{"compound": "W2Ru5Co", "space_group": "Amm2", "method": "PBEsol", "density of electronic states g(E) within roughly 0.4 eV on either side of the Fermi level [states/eV per atom]": 0.917}
{"compound": "Ir3Pt", "space_group": "P4/mmm", "method": "HSE12", "density of electronic states g(E) within roughly 0.4 eV on either side of the Fermi level [states/eV per atom]": 0.731}
{"compound": "La8As5S3", "space_group": "R-3m", "method": "r2SCAN", "density of electronic states g(E) within roughly 0.4 eV on either side of the Fermi level [states/eV per atom]": 0.334}
{"compound": "Fe7PtNi6", "space_group": "P4/mmm", "system": "Mn incorporated on the Fe sublattice (site 1 of 4), with 14.3% manganese", "method": "SCAN+rVV10", "density of electronic states g(E) within roughly 0.4 eV on either side of the Fermi level [states/eV per atom]": 0.627, "spin polarization near EF [%]": -46.81, "M_tot per cell [μB]": 24.84, "largest on-site spin moment [μB]": 3.492}
{"compound": "Ta3Nb2Mo2P7", "space_group": "P3m1", "system": "neutral P vacancy (site 6 of 7), 42-atom supercell", "method": "vdW-DF3-opt1", "density of electronic states g(E) within roughly 0.4 eV on either side of the Fermi level [states/eV per atom]": 0.448}
{"compound": "Ta2Mo13", "space_group": "P-1", "system": "neutral Mo vacancy (site 4 of 7), 30-atom supercell", "method": "r2SCAN", "density of electronic states g(E) within roughly 0.4 eV on either side of the Fermi level [states/eV per atom]": 0.589}
{"compound": "ScFe2SnO6", "space_group": "R3", "system": "Sb substituting for Sn, 1 in 4", "method": "PBEsol", "density of electronic states g(E) within roughly 0.4 eV on either side of the Fermi level [states/eV per atom]": 0.620, "spin polarization near EF [%]": 0.81, "M_tot per cell [μB]": 0.135, "largest on-site spin moment [μB]": 3.508}
{"compound": "Sr2PdAg3Sb4", "space_group": "P-4m2", "system": "Ni substituting for Ag (5-fold site), 6.67% Ni", "method": "N12", "density of electronic states g(E) within roughly 0.4 eV on either side of the Fermi level [states/eV per atom]": 0.407}
{"compound": "Y5InGa2", "space_group": "Fmmm", "method": "LDA", "density of electronic states g(E) within roughly 0.4 eV on either side of the Fermi level [states/eV per atom]": 1.087}
{"compound": "CeCr4Mn3O12", "space_group": "Im-3", "system": "neutral Cr vacancy, 40-atom supercell", "method": "PBEsol", "remark": "not the ground state; doubtful: the average over energy may be far from the value at the Fermi level itself, and can even change the other way", "density of electronic states g(E) within roughly 0.4 eV on either side of the Fermi level [states/eV per atom]": 0.473}
{"compound": "ScTi5Co6", "space_group": "Immm", "system": "neutral Ti vacancy (site 1 of 3), 24-atom supercell", "method": "LDA", "density of electronic states g(E) within roughly 0.4 eV on either side of the Fermi level [states/eV per atom]": 0.907, "spin polarization near EF [%]": 8.31, "M_tot per cell [μB]": 4.848, "largest on-site spin moment [μB]": 0.713}
{"compound": "HfTiRu", "space_group": "Cmcm", "method": "LAK", "density of electronic states g(E) within roughly 0.4 eV on either side of the Fermi level [states/eV per atom]": 0.920}
{"compound": "Mg3Y4Co2", "space_group": "P2/m", "method": "r2SCAN", "density of electronic states g(E) within roughly 0.4 eV on either side of the Fermi level [states/eV per atom]": 0.837}
{"compound": "Fe2CoNi4", "space_group": "I4/mmm", "system": "Ru incorporated on the Fe sublattice, with 25% ruthenium", "method": "PBEsol", "density of electronic states g(E) within roughly 0.4 eV on either side of the Fermi level [states/eV per atom]": 1.377, "spin polarization near EF [%]": -23.96, "M_tot per cell [μB]": 13.22, "largest on-site spin moment [μB]": 2.462}
{"compound": "SrMg2Ir4Si4", "space_group": "I-42m", "method": "PBEsol", "density of electronic states g(E) within roughly 0.4 eV on either side of the Fermi level [states/eV per atom]": 0.381}
{"compound": "Ti4IrCo", "space_group": "P4/mmm", "system": "Mg incorporated on the Ti sublattice (next to 4 Co, 1 Ir and 9 Ti), 1/16 substitution", "method": "HSE06", "density of electronic states g(E) within roughly 0.4 eV on either side of the Fermi level [states/eV per atom]": 0.462, "spin polarization near EF [%]": 7.95, "M_tot per cell [μB]": 5.296, "largest on-site spin moment [μB]": 1.643}